Calculated properties

Task: estimate the r2SCAN result for SrGaZr2N4 in Cmcm.
Answer: imaginary dielectric function ε2 (interband only) at 3 eV 2.0 and imaginary dielectric function ε2 (interband only) at 5 eV 5.7

Task: estimate the r2SCAN result for Ca2RhSnGe in C2/m.
Answer: imaginary dielectric function ε2 (interband only) at 3 eV 8.5 and imaginary dielectric function ε2 (interband only) at 5 eV 5.7